Computed values

crystal  symmetry  system  method  remark  highest Γ-point phonon frequency [cm-1]
Pb₂CdSSe₂  #164  -  r2SCAN  without LO-TO splitting  214
NaCuS  #194  -  HSE06  without LO-TO splitting  263
HgSiS  #31  -  HSE06  doubtful: it relaxed to a cell whose proportions differ from the given one's by over 8%; without LO-TO splitting  404
Pt₂AuZn₃  #123  at 3 GPa  r2SCAN  without LO-TO splitting  215